DFT results

crystal, case, theory, remark, W-site ECoN, largest deviation of W from its ideal lattice site [Å], average Sc bond length [Å], d_min of Sc bonds [Å], Sc-site ECoN, largest deviation of Sc from its ideal lattice site [Å]
rutile-phase TiO2 containing 2 Sc and 1 W in place of Ti atoms per 16 formula units, "stress-free Cm structure, most stable atomic arrangement found", r²SCAN+rVV10, not checked against measurements; the rutile cell can't hold a distortion that may lower it, 6, 0.05, 2.070, 2.032, 6, 0.03